compound & space group & theory & remark & enthalpy of mixing ΔH$_{mix}$ from the Fm-3m end members Ba$_{2}$ZrSnO$_{6}$ and Pb$_{2}$ZrSnO$_{6}$ [meV/atom] \\
\hline
BaPbZrSnO$_{6}$ & F-43m & SevenNet-l3i5 (machine-learned potential) & doubtful: the cell and its end members may not have kept one structure & 2.515 \\